At the r2SCAN shifted to the HSE06 gap level, monoclinic MgPuF₅ in C2/c shows a refractive index at long wavelengths of 1.46, an electronic permittivity of 2.14, a refractive index at 589 nm of 1.47, a birefringence at long wavelengths of 0.023, a birefringence at 589 nm of 0.025 and a Abbe number of 80.